Calculated properties

## ErH2Cl (#164)
r2SCAN+rVV10 results
mean Bader charge (Er): 1.95 e
mean Bader charge (H): -0.62 e
mean Bader charge (Cl): -0.70 e

## Fe2SnCl6 (#12)
r2SCAN+U results
nearest neighbours (Fe–Cl): 2.47 Å
nearest neighbours (Sn–Cl): 2.86 Å

## TiSi (Cmcm)
r2SCAN results
remark: metallic, and in good metals electrons carry most of the heat
electronic thermal conductivity by Wiedemann Franz at 300 K: 43 W/(m K)
bulk over shear modulus: 1.57
longitudinal sound speed: 8.18 km/s
transverse sound speed: 4.80 km/s
mean sound speed: 5.32 km/s
Debye temperature: 646 K
minimum lattice thermal conductivity: 1.6 W/(m K)

## CaY5Mg4 (P4/mmm)
r2SCAN results
log moment slope with log volume: -0.23
hydrostatic bulk modulus: 38.3 GPa